trigonal Re2S3Se (#156) by PBE+rVV10L -> density of states within about 0.2 eV of the Fermi energy 0.833 states/eV per atom
hexagonal MoNi6Si6 (#191) by DFT (LDA) (remark: doubtful) -> density of states within about 0.4 eV of the Fermi energy 0.427 states/eV per atom
Ta3W2C5 (Immm), +1% biaxial strain in the (001) plane, other dimensions held by DFT-PBE -> calculated band gap 0.00 eV
rhombohedral Al4Ti (#166), using the CoAl4 cell parameters by DFT-PBEsol -> density of states within about 0.2 eV of the Fermi energy 0.537 states/eV per atom
Cd6S4SeTe (P3m1) by DFT-PBEsol -> E_f -0.56 eV atom⁻¹
TiPtSi (F-43m) by DFT-PBE -> lowest optical phonon frequency at Γ (imaginary shown as negative) 247.7 cm^-1
orthorhombic WTaO4 (#65) by DFT (LDA) (remark: doubtful: it includes the strain energy of another functional's geometry) -> E_f -2.58 eV atom⁻¹
Ti4CN3 (Cmmm), +1% biaxial strain in the (001) plane by LDA (VWN) -> density of states within about 0.2 eV of the Fermi energy 0.371 states/eV per atom
In2PAs (I-42d), +1.5% uniaxial strain along [001], other dimensions held by DFT-HSE06 -> calculated lowest direct bandgap 0.547 eV
trigonal LiSi2 (#164) by MACE-MPA-0 (machine-learned potential) (remark: without LO-TO splitting) -> top zone-centre optical mode 427 cm^-1
Si2CGe (P-4m2), +1% biaxial strain in the (001) plane by DFT-PBE -> strain perpendicular to the (001) plane -0.847 %
cubic ZrSrO3 (#221), pressurized to 5 GPa by DFT-r2SCAN -> ν (Hill average) 0.266, longitudinal sound velocity vl (polycrystalline) 7.750 km/s, isotropic aggregate VS 4.375 km/s, θD from elastic constants 603.0 K [measured: ZrSrO3 (Pnma) at ambient pressure: Poisson's ratio 0.25]
cubic BiLa4Sb3 (#221), under uniaxial strain of -1.5% in the [001] direction by SevenNet-0 (machine-learned potential) -> V/N 35.2 Å³ per atom
In2GeSiO7 (Cm) by SevenNet-l3i5 (machine-learned potential) -> B0 132 GPa
trigonal GeTiO4 (#149), (0001) plane strained biaxially by +1% by DFT-r2SCAN (remark: doubtful) -> hole eff. mass (directional harmonic avg.) 2.512 m_0
rhombohedral WZr4Si5 (#166), pressurized to 4 GPa by DFT-PBEsol -> calculated band gap 0.00 eV